Computed values

| Crystal | Symmetry | Case | Method | Remark | Result |
|---|---|---|---|---|---|
| a-InGaZnO (In:Ga:Zn = 2:3:1) | - | O atom (bonded to 1 In and 2 Ga; 3.28 Å from the defect) at interstitial H (charge -1; as H on metal; nearest metals In at 1.8 Å, Ga at 1.9 Å, In at 2.5 Å, Zn at 2.6 Å and In at 3.2 Å) | r2SCAN | such values missed their lab check; a learned potential made the glass; usually not the lowest form at this charge | ¹⁷O quadrupole coupling C_Q (eQV_zz/h) 4.86 MHz; quadrupole asymmetry parameter η 0.25 |
| hydroxylated MgO(111), with 13.1 bridging OH per nm² | - | recoil ejection of Mg from the surface, outward normal impulse on the magnesium atom, bound to the surface via 6 oxygen neighbors and recessed 2.02 Å from the highest atom, 0.91 nm² simulation cell at 0 K | r2SCAN molecular dynamics | not checked against measurements; it probably comes clear as an ion, and the cost of making it neutral is counted; it probably has to squeeze past another atom | threshold energy for recoil ejection 21.5 eV; recoil threshold energy normalised by the frozen-atom removal energy 1.77 |
| gaseous MoCl4(OtBu) | - | name: (tert-butoxo)tetrachloromolybdenum | binary-encounter-Bethe (BEB) theory on G0W0 levels//ωB97X-D3(BJ) | not checked against measurements | peak electron-impact total ionization cross section (TICS) 31.7 Å²; electron ionization (EI) cross-section peak energy 72 eV |
| surface reaction CH$_3$F_ads → CH$_3$_ads + F_ads on single-crystal Pt(111) | - | - | rev-vdW-DF2 | this method missed its lab check | barrier height from the adsorbed reactant to the transition state 1.75 eV; apparent activation energy relative to the gas-phase reactant 1.53 eV |
| N2H4(ads) → 2 NH2(ads) on Mo(321) with 10.8 preadsorbed F atoms per nm² | - | in-plane cell area 1.11 nm² | r2SCAN+rVV10//rev-vdW-DF2 | the same calculation in rev-vdW-DF2 missed its lab check on clean surfaces' barriers | E$_a$,rev (from separately adsorbed products) 3.11 eV; TS energy shift, covered minus clean surface, gas-referenced 1.25 eV |
| the gas-phase dissociation LaCl2(OSiMe3) → LaCl2 + OSiMe3 | - | - | CCSD(T)//ωB97X-D3(BJ) | not checked against measurements | dissociation energy at 0 K 5.88 eV |
| slab model of the antipolar orthorhombic Pbca Hf$_{0.5}$Zr$_{0.5}$O$_2$ (001) surface (free-standing, 6 cation layers) | - | indexed using lattice parameters 10.0, 5.2 and 5.1 Å, alternating planes of hafnium and zirconium, uptake of 2 HF per 53 Å² cell on each face | one-shot HSE06 on r2SCAN+rVV10 orbitals and geometries | not checked against measurements; sensitive to the arrangement of H; the k-mesh can miss a band edge | mean electron affinity χ of the two faces, referenced to the bulk conduction band minimum 2.29 eV |
| a-InGaZnO (In:Ga:Zn = 3:2:1) | - | Zn atom (bonded to 4 O; 3.76 Å from the defect) at interstitial H (charge -1; as H on metal; nearest metals In at 1.8 Å, In at 1.9 Å, Zn at 3.0 Å, In at 3.2 Å and Ga at 3.2 Å) | r2SCAN | such values missed their lab check; a learned potential made the glass; usually not the lowest form at this charge; includes a lasting rearrangement of the glass | C_Q(⁶⁷Zn) 43.4 MHz; quadrupole asymmetry parameter η 0.49 |
| the reaction SiH2Cl2* → SiH2Cl* + Cl* on Ni/Si-terminated NiSi(111) precovered with 0.6 iPr-dad per nm² | - | 1.54 nm² cell, iPr-dad: 1,4-diisopropyl-1,4-diazabutadiene | harmonic transition-state theory on optB88-vdW//rev-vdW-DF2 | the same calculation in rev-vdW-DF2 missed its lab check on clean surfaces' barriers; the path may rise further; only an estimate, as no saddle converged | log10(k$_1$/s⁻¹), forward step, T = 200 °C 9.1; log10(k$_1$/s⁻¹), forward step, T = 300 °C 9.6; log10(k$_1$/s⁻¹), forward step, T = 400 °C 9.9; log10 of the reverse rate coefficient in s⁻¹ per surface site at 300 °C, for unit coverages of the reacting species -2.4; base-10 logarithm of the reaction probability per incident gas molecule at 300 °C, if not blocked by the layer -1.4 |
| RuCl2(CO)(ads) → RuCl2(ads) + CO(ads) on mixed-terminated (Al/Ru) RuAl(110) | - | - | harmonic transition-state theory on r2SCAN+rVV10//rev-vdW-DF2 | the same calculation in rev-vdW-DF2 missed its lab check on barriers; the saddle has no imaginary mode on a rigid slab; the saddle is mainly another motion than the bond's breaking; the slab's lower magnetic state isn't used | log10(k$_1$/s⁻¹), forward step, T = 200 °C 9.4; log10(k$_1$/s⁻¹), forward step, T = 300 °C 10.0; log10(k$_1$/s⁻¹), forward step, T = 400 °C 10.4; log10 of the reverse rate coefficient in s⁻¹ per surface site at 300 °C, for unit coverages of the reacting species 8.1 |
| SiO$_2$ layer on the (1-100) surface of GaN | - | O atom (bonded to 1 Si at 1.60 Å and 1 Ga at 1.83 Å with an angle of 126°; 5.1 Å from the defect's centre; 0.9 Å into the amorphous SiO2 from the interface) at an N vacancy (charge -1; 3.4 Å into the GaN from the interface) in a stack | HSE06 ΔSCF | atoms' shifts narrowly missed their lab check; one small model of the interface | O 1s core-electron binding energy shift (ΔCEBE), zeroed at the interior average of the amorphous SiO$_2$ film without the defect -1.71 eV |
| ligand substitution in water ([Cu(NH$_2$OH)$_2$(H$_2$O)]⁺ + NH$_2$OH ⇄ [Cu(NH$_2$OH)$_3$]⁺ + H$_2$O) | - | ligand, in any protonation state: hydroxylamine | LC-ωPBE-D3(BJ)/SMD//B3LYP-D4 with no outer waters | the same calculation in ωB97M-V/SMD missed its lab check; the method's mean absolute error on like measurements is 10.4 log units | log K for binding at 25 °C 1.5 |
| amorphous In-Zn oxide (In:Zn = 1:5) | - | Zn atom (bonded to 4 O; 2.40 Å from the defect) at interstitial H (charge +1; as a hydroxyl; nearest metals Zn at 2.2 Å, Zn at 2.3 Å, Zn at 2.4 Å, Zn at 2.5 Å and Zn at 2.6 Å) | LAK on r2SCAN geometries | such values missed their lab check; a learned potential made the glass | C_Q(⁶⁷Zn) -19.2 MHz |
| 4H-silicon carbide | - | C-on-Si antisite defect adjacent to F in an interstitial position (C$_\text{Si}$–F$_\text{i}$), h configuration on the Si sublattice, M(q = 0) = 1 μ_B, M(q = -1) = 0 μ_B, with the q = -1 state metastable | DD-r2SCAN + one-dimensional multiphonon theory with HSE06 coupling | one charge is never the lowest (negative U); the pair isn't bound at some charges; such values missed their lab check badly, and real capture can be far faster | direct nonradiative multiphonon electron capture cross section at room temperature, initial charge state 0 4.8e-15 cm² |
| dissociation of adsorbed Al(CH$_3$)$_3$ into adsorbed Al(CH$_3$)$_2$ and CH$_3$ on Al-terminated Al$_3$Ta(110) with 8.6 preadsorbed Cl atoms per nm² | - | supercell area of 1.4 nm² | rev-vdW-DF2 | this method missed its lab check on clean surfaces' barriers; the surface itself rearranges; the layer rearranges into a lower form than its reference; the layer has a lower arrangement that the search missed; counts from the reactant's rearranged layer; the top may be too high, as its layer is in a higher form than the reactant's; may include a further rebuilding of the surface; only an estimate, as no saddle converged | barrier height from the adsorbed reactant to the transition state 0.83 eV |
| Ga$_2$O$_3$ with an amorphous structure | - | O atom (bonded to 3 Ga; 3.40 Å from the defect) at an O vacancy (charge 0; the missing O was bonded to 2 Ga; nearest metals Ga at 1.4 Å, Ga at 1.6 Å, Ga at 2.7 Å, Ga at 3.6 Å and Ga at 3.6 Å) | r2SCAN | such values missed their lab check; a learned potential made the glass | ¹⁷O quadrupole coupling C_Q (eQV_zz/h) 5.52 MHz; quadrupole asymmetry parameter η 0.29 |
| a-InGaZnO (In:Ga:Zn = 1:3:6) | - | O atom (bonded to 1 In and 3 Zn; 3.93 Å from the defect) at an O vacancy holding two H (charge 0; as two H on metals; the missing O was bonded to 2 Ga and 1 Zn; nearest metals Ga at 1.8 Å, Ga at 1.9 Å, Zn at 2.5 Å, Ga at 2.6 Å and Zn at 3.2 Å) | r2SCAN | such values missed their lab check; a learned potential made the glass | ¹⁷O quadrupole coupling C_Q (eQV_zz/h) -2.58 MHz; quadrupole asymmetry parameter η 0.24 |
| α-Al2O3 | R-3c | Cl on O's site next to F on O's site, in its lowest form at each charge | r2SCAN | not checked against measurements | lowest eigenvalue of the elastic dipole tensor in charge state 0 (positive for lattice expansion) 19.5 eV; intermediate eigenvalue of the elastic dipole tensor in charge state 0 (positive for lattice expansion) 30.9 eV; maximum eigenvalue of the elastic dipole tensor P$_{ij}$ for q = 0 (positive = expansive) 40.4 eV |
| wz-GaN with a cation-site In concentration of 8.33% | - | (0001) film with ε$_{xx}$ = ε$_{yy}$ = 0% in the film plane, one Ga$_{44}$In$_4$N$_{48}$ SQS supercell, all dipoles reversed together via the layered hexagonal structure | r2SCAN | not checked against measurements | switching barrier E$_b$ 558.1 meV per formula unit; ΔE(reversed − initial), same dopant site occupancy 0.0 meV per formula unit; spontaneous polarization P$_s$ (half the switched charge along c) 130.7 μC/cm2 |
| threefold-coordinated Ge atom with one dangling bond and three Ge neighbours, near the interface between GeO$_2$ and Ge(001) | - | 1.5 Å into the Ge from interface 2, total charge -1, reaction: Ge-H + H in a bond of the channel → bare Ge + H2 | r2SCAN + transition-state theory with a kT/h prefactor | one path at one site in one model; the bonds that change differ from those named; may include a change elsewhere in the stack; an end point may not be fully relaxed; not checked against measurements | log10 k$_f$ (k$_f$ in s⁻¹, ZPE-corrected) at 125 °C -1.1; log10 k$_f$ (k$_f$ in s⁻¹, ZPE-corrected) at 400 °C 4.8 |
| InGaZnO$_4$ with an amorphous structure | - | In atom (bonded to 6 O; 3.73 Å from the defect) at an O vacancy with one H 2.7 Å away (charge -1; as H on metal; the missing O was bonded to 1 In and 2 Zn; the metals nearest to the vacant site are Zn at 1.2 Å, Zn at 1.8 Å, In at 2.3 Å, Ga at 2.9 Å and Ga at 2.9 Å) | HSE06 on r2SCAN geometries | such values missed their lab check, which had only other elements; a learned potential made the glass; metals trap two of the electrons, and in HSE06 such forms are almost never as stable as charge +1; the sign means little, as η is near 1 | ¹¹⁵In quadrupolar coupling constant C_Q -312 MHz |
| a-InGaZnO (In:Ga:Zn = 1:3:2) | - | In atom (with a share of the trapped electrons; neighbours O at 2.16, 2.25, 2.27 and 2.28 Å; nearest metal Zn at 2.72 Å; 1.8 Å from the defect) at an O vacancy (charge 0; the missing O was bonded to 2 In and 2 Zn; nearest metals Zn at 1.4 Å, In at 1.8 Å, Zn at 2.3 Å, In at 3.1 Å and Zn at 3.2 Å) | HSE06 on r2SCAN geometries | such values missed their lab check, which had only other elements; a learned potential made the glass | ¹¹⁵In quadrupolar coupling constant C_Q -340 MHz; quadrupole asymmetry parameter η 0.83 |
| amorphous In-Zn oxide (In:Zn = 2:1) | - | O atom (bonded to 4 In; to 4 In and 1 Zn without the defect; 3.73 Å from the defect) at interstitial H (charge +1; as a hydroxyl; nearest metals In at 2.6 Å, In at 2.7 Å, In at 2.8 Å, In at 2.9 Å and In at 3.0 Å) | r2SCAN | not checked against measurements; a learned potential made the glass; without the cell's charged background, about 0.2 eV higher per unit of positive charge; with the core hole its sign may differ | O 1s binding energy shift in the initial-state approximation, relative to the O mean in the pristine film 0.02 eV; defect-induced initial-state shift in the O 1s binding energy of the same atom 0.12 eV |
| aqueous-phase scission of the Si-O linkage by H$_3$PO$_4$ in the Si(CH$_3$)(OH)$_2$-OSiH$_3$ cluster representing a low-κ SiCOH dielectric | - | explicit solvation by 2 further H2O, 1 mol dm⁻³ etchant, by an associative mechanism | ωB97M-V/C-PCM//B3LYP-D4 | this method missed its lab check | Gibbs free energy barrier at 25 °C (largest rise from the reactants or any preceding minimum) 77.1 kJ/mol; log10 of the reaction rate per bond in 1/s from the Eyring equation at 25 °C with 1 M etchant -0.7 |